Relaxed structures from a DFT study of atomic H adsorbed on Ni-terminated δ-Ni2Si(100) (axes b < a < c) precovered with 5.7 SiCl per nm²

They can include metastable forms and reference structures, such as a clean host or a free molecule. Learned potentials proposed many of the starting structures, and made any amorphous part.

A slab (Cl6HNi48Si30), relaxed in rev-vdW-DF2 with the first 32 atoms held:
85
Lattice="10.2355 0 0 -0.551 10.2207 0 0 0 22.5" pbc="T T F"
Ni 0.311 1.679 6
Ni 7.85 4.234 6
Ni 5.154 6.789 6
Ni 2.457 9.344 6
Ni 4.737 0.949 6.646
Ni 2.041 3.504 6.646
Ni 9.58 6.059 6.646
Ni 6.883 8.614 6.646
Si 9.008 0.055 6.872
Si 6.311 2.61 6.872
Si 3.615 5.165 6.872
Si 0.918 7.72 6.872
Si 2.542 1.332 7.232
Si -0.155 3.887 7.232
Si 7.384 6.443 7.232
Si 4.687 8.998 7.232
Ni 8.507 2.226 7.459
Ni 5.81 4.782 7.459
Ni 3.114 7.337 7.459
Ni 0.417 9.892 7.459
Ni 6.777 0.401 8.104
Ni 4.081 2.956 8.104
Ni 1.384 5.511 8.104
Ni 8.923 8.067 8.104
Ni 0.762 2.154 8.508
Ni 8.3 4.709 8.508
Ni 5.604 7.264 8.508
Ni 2.907 9.819 8.508
Ni 9.268 0.329 9.154
Ni 6.571 2.884 9.154
Ni 3.874 5.439 9.154
Ni 1.178 7.994 9.154
Si 4.983 1.213 9.33
Si 2.291 3.772 9.322
Si 9.832 6.324 9.333
Si 7.138 8.874 9.313
Si 8.768 2.489 9.733
Si 6.058 5.055 9.731
Si 0.667 10.154 9.741
Si 3.359 7.595 9.769
Ni 2.794 1.598 9.942
Ni 7.629 6.706 9.949
Ni 4.939 9.261 9.931
Ni 0.094 4.145 9.957
Ni 7.234 0.834 10.557
Ni 4.481 3.473 10.574
Ni 1.815 5.942 10.566
Ni 9.362 8.517 10.58
Ni 7.886 4.269 10.996
Ni 0.325 1.689 11.055
Ni 5.197 6.791 11.059
Ni 2.473 9.404 11.054
Ni 4.75 0.965 11.641
Ni 2.03 3.484 11.603
Ni 9.544 6.054 11.617
Ni 6.899 8.597 11.61
Si 6.338 2.649 11.677
Si 9.027 0.079 11.879
Si 0.94 7.716 11.885
Si 3.615 5.183 12.004
Si 2.495 1.287 12.233
Si 4.658 8.965 12.204
Si -0.206 3.838 12.256
Si 7.348 6.391 12.259
Ni 3.099 7.332 12.281
Ni 8.464 2.213 12.405
Ni 5.808 4.743 12.435
Ni 0.385 9.847 12.4
Ni 1.332 5.479 12.996
Ni 6.798 0.332 13.054
Ni 4.022 2.957 13.059
Ni 8.928 8.055 13.088
H -0.319 9.168 13.751
Si 7.075 8.766 14.043
Si 5.009 1.218 14.063
Si 2.243 3.81 14.067
Si 9.842 6.285 14.079
Si 7.489 2.075 14.428
Si 5.736 3.721 14.441
Cl 4.099 0.259 15.646
Cl 8.851 5.264 15.595
Cl 6.094 7.817 15.585
Cl 1.386 2.805 15.651
Cl 8.232 1.592 16.308
Cl 5.226 4.396 16.34

A slab (Cl6HNi48Si30), relaxed in rev-vdW-DF2 with the first 32 atoms held:
85
Lattice="10.2355 0 0 -0.551 10.2207 0 0 0 22.5" pbc="T T F"
Ni 0.311 1.679 6
Ni 7.85 4.234 6
Ni 5.154 6.789 6
Ni 2.457 9.344 6
Ni 4.737 0.949 6.646
Ni 2.041 3.504 6.646
Ni 9.58 6.059 6.646
Ni 6.883 8.614 6.646
Si 9.008 0.055 6.872
Si 6.311 2.61 6.872
Si 3.615 5.165 6.872
Si 0.918 7.72 6.872
Si 2.542 1.332 7.232
Si -0.155 3.887 7.232
Si 7.384 6.443 7.232
Si 4.687 8.998 7.232
Ni 8.507 2.226 7.459
Ni 5.81 4.782 7.459
Ni 3.114 7.337 7.459
Ni 0.417 9.892 7.459
Ni 6.777 0.401 8.104
Ni 4.081 2.956 8.104
Ni 1.384 5.511 8.104
Ni 8.923 8.067 8.104
Ni 0.762 2.154 8.508
Ni 8.3 4.709 8.508
Ni 5.604 7.264 8.508
Ni 2.907 9.819 8.508
Ni 9.268 0.329 9.154
Ni 6.571 2.884 9.154
Ni 3.874 5.439 9.154
Ni 1.178 7.994 9.154
Si 2.29 3.77 9.342
Si 9.836 6.332 9.337
Si 7.146 8.879 9.323
Si 4.98 1.214 9.352
Si 8.754 2.486 9.729
Si 6.062 5.059 9.729
Si 3.355 7.582 9.771
Si 0.661 10.149 9.767
Ni 0.089 4.143 9.948
Ni 4.94 9.258 9.925
Ni 2.785 1.59 9.97
Ni 7.635 6.714 9.955
Ni 7.252 0.821 10.572
Ni 4.48 3.473 10.571
Ni 1.801 5.948 10.576
Ni 9.379 8.531 10.606
Ni 0.289 1.722 11.011
Ni 7.874 4.266 10.993
Ni 2.514 9.384 11.002
Ni 5.194 6.779 11.056
Ni 2.018 3.464 11.634
Ni 9.552 6.023 11.594
Ni 6.868 8.603 11.597
Ni 4.732 0.949 11.675
Si 6.33 2.635 11.675
Si 9.027 0.051 12.007
Si 3.606 5.178 12.001
Si 0.911 7.71 12.028
Si 4.655 8.96 12.209
Si 2.519 1.303 12.271
Si -0.203 3.835 12.26
Si 7.338 6.383 12.26
Ni 3.096 7.329 12.271
Ni 0.418 9.879 12.309
Ni 8.462 2.217 12.404
Ni 5.801 4.734 12.426
Ni 1.327 5.481 13.002
Ni 8.873 7.988 13.015
Ni 6.796 0.336 13.062
Ni 4.026 2.966 13.074
H 1.72 0.494 13.5
Si 5.014 1.228 14.081
Si 2.249 3.824 14.08
Si 9.868 6.354 14.104
Si 7.157 8.813 14.074
Si 7.487 2.086 14.427
Si 5.746 3.741 14.443
Cl 6.171 7.898 15.64
Cl 4.112 0.27 15.669
Cl 1.413 2.835 15.687
Cl 8.917 5.338 15.651
Cl 8.259 1.62 16.297
Cl 5.247 4.441 16.334

A slab (Cl6HNi48Si30), relaxed in rev-vdW-DF2 with the first 32 atoms held:
85
Lattice="10.2355 0 0 -0.551 10.2207 0 0 0 22.5" pbc="T T F"
Ni 0.311 1.679 6
Ni 7.85 4.234 6
Ni 5.154 6.789 6
Ni 2.457 9.344 6
Ni 4.737 0.949 6.646
Ni 2.041 3.504 6.646
Ni 9.58 6.059 6.646
Ni 6.883 8.614 6.646
Si 9.008 0.055 6.872
Si 6.311 2.61 6.872
Si 3.615 5.165 6.872
Si 0.918 7.72 6.872
Si 2.542 1.332 7.232
Si -0.155 3.887 7.232
Si 7.384 6.443 7.232
Si 4.687 8.998 7.232
Ni 8.507 2.226 7.459
Ni 5.81 4.782 7.459
Ni 3.114 7.337 7.459
Ni 0.417 9.892 7.459
Ni 6.777 0.401 8.104
Ni 4.081 2.956 8.104
Ni 1.384 5.511 8.104
Ni 8.923 8.067 8.104
Ni 0.762 2.154 8.508
Ni 8.3 4.709 8.508
Ni 5.604 7.264 8.508
Ni 2.907 9.819 8.508
Ni 9.268 0.329 9.154
Ni 6.571 2.884 9.154
Ni 3.874 5.439 9.154
Ni 1.178 7.994 9.154
Si 4.991 1.213 9.344
Si 2.298 3.774 9.298
Si 9.826 6.328 9.297
Si 7.139 8.877 9.321
Si 8.766 2.499 9.703
Si 6.067 5.056 9.702
Si 3.372 7.585 9.775
Si 0.65 10.171 9.757
Ni 2.792 1.601 9.933
Ni 0.09 4.137 9.938
Ni 7.62 6.696 9.957
Ni 4.937 9.261 9.96
Ni 9.348 8.549 10.542
Ni 7.302 0.845 10.562
Ni 4.512 3.505 10.611
Ni 1.819 5.931 10.561
Ni 2.437 9.372 11.046
Ni 0.185 1.648 11.141
Ni 7.827 4.214 11.065
Ni 5.204 6.713 11.116
Ni 9.533 6.038 11.52
Ni 4.661 0.912 11.624
Ni 2.018 3.464 11.561
Ni 6.907 8.614 11.576
Si 6.282 2.548 11.69
Si 0.899 7.699 11.87
Si 3.603 5.164 12.045
Si 8.95 0.008 12.171
Si 2.421 1.263 12.203
Si -0.183 3.831 12.206
Si 7.341 6.489 12.279
Ni 3.078 7.321 12.282
Si 4.705 8.903 12.25
Ni 0.365 9.825 12.443
Ni 5.839 4.717 12.636
Ni 8.441 2.249 12.662
Ni 6.731 0.342 12.962
Ni 1.272 5.495 12.965
Ni 8.998 7.991 13.008
Ni 3.93 2.917 13.064
Si 7.671 4.05 13.72
H -0.404 9.145 13.781
Si 4.911 1.1 14.028
Si 2.116 3.797 14.02
Si -0.028 6.655 14.324
Si 7.249 1.77 14.608
Si 5.431 3.518 14.603
Cl 8.628 5.056 15.4
Cl 3.978 0.123 15.594
Cl 1.25 2.746 15.583
Cl 0.655 7.314 16.178
Cl 7.997 1.388 16.488
Cl 5.021 4.272 16.479

A slab (Cl6HNi48Si30), relaxed in rev-vdW-DF2 with the first 32 atoms held:
85
Lattice="10.2355 0 0 -0.551 10.2207 0 0 0 22.5" pbc="T T F"
Ni 0.311 1.679 6
Ni 7.85 4.234 6
Ni 5.154 6.789 6
Ni 2.457 9.344 6
Ni 4.737 0.949 6.646
Ni 2.041 3.504 6.646
Ni 9.58 6.059 6.646
Ni 6.883 8.614 6.646
Si 9.008 0.055 6.872
Si 6.311 2.61 6.872
Si 3.615 5.165 6.872
Si 0.918 7.72 6.872
Si 2.542 1.332 7.232
Si -0.155 3.887 7.232
Si 7.384 6.443 7.232
Si 4.687 8.998 7.232
Ni 8.507 2.226 7.459
Ni 5.81 4.782 7.459
Ni 3.114 7.337 7.459
Ni 0.417 9.892 7.459
Ni 6.777 0.401 8.104
Ni 4.081 2.956 8.104
Ni 1.384 5.511 8.104
Ni 8.923 8.067 8.104
Ni 0.762 2.154 8.508
Ni 8.3 4.709 8.508
Ni 5.604 7.264 8.508
Ni 2.907 9.819 8.508
Ni 9.268 0.329 9.154
Ni 6.571 2.884 9.154
Ni 3.874 5.439 9.154
Ni 1.178 7.994 9.154
Si 4.996 1.209 9.278
Si 2.291 3.776 9.329
Si 9.834 6.331 9.3
Si 7.142 8.883 9.335
Si 6.067 5.054 9.698
Si 3.375 7.607 9.691
Si 8.742 2.5 9.753
Si 0.671 10.135 9.793
Ni 2.789 1.6 9.913
Ni 0.103 4.147 9.933
Ni 4.929 9.254 9.949
Ni 7.627 6.691 9.957
Ni 9.347 8.503 10.527
Ni 7.232 0.857 10.557
Ni 4.565 3.406 10.589
Ni 1.796 6.075 10.621
Ni 0.254 1.684 11.069
Ni 7.757 4.245 11.131
Ni 5.136 6.763 11.053
Ni 2.514 9.22 11.143
Ni 4.714 0.924 11.531
Ni 9.568 6.001 11.546
Ni 2.001 3.447 11.627
Ni 6.857 8.604 11.579
Si 3.578 5.136 11.68
Si 6.295 2.604 11.955
Si 0.903 7.701 12.118
Si 8.406 10.206 12.112
Si 2.481 1.226 12.165
Si 9.975 3.807 12.203
Si 7.362 6.415 12.243
Si 4.681 8.97 12.246
Ni 0.371 9.85 12.271
Ni 8.438 2.164 12.469
Ni 5.724 4.801 12.642
Ni 3.168 7.246 12.679
Ni 8.894 8.011 12.914
Ni 6.749 0.411 13.007
Ni 4.058 2.788 13.042
Ni 1.252 5.452 13.05
H 7.689 1.46 13.809
Si 5.023 6.615 13.789
Si 4.895 0.976 14.01
Si 2.197 3.638 14.007
Si 9.68 6.311 14.027
Si 4.571 4.307 14.601
Si 2.751 6.026 14.615
Cl 5.972 7.614 15.345
Cl 3.835 0.049 15.526
Cl 1.273 2.666 15.574
Cl 8.83 5.236 15.585
Cl 5.265 3.889 16.497
Cl 2.316 6.668 16.524
